monoclinic AgYTe$_2$ (C2/m)
functional: r2SCAN meta-GGA
Te-site bond length averaged over the 5 nearest neighbours: 3.064 Å